Calculated properties

We ran DFT (r2SCAN) on Sb_Si substitutional defect at the coincidence-site interface of tetragonal-phase MoSi2(110) and Ti-terminated TiN(111) (most stable solute position, Γ = 1/0.71 atoms/nm², 4:9 interface supercell, twisted by 0.1°, TiN lattice strained 0.9% and 0.6%) (remark: an idealized interface, with no sites tried inside the TiN) and found that its distance from the Sb solute to the nearest Mo atom is 2.67 Å, its distance from the Sb solute to the nearest Ti atom is 2.73 Å, its distance from the Sb solute to the nearest Si atom is 2.74 Å, its distance from the Sb solute to the nearest N atom is 3.47 Å, its Bader charge of the antimony solute is -0.46 e and its Voronoi cell volume of the Sb solute is 15.5 Å^3.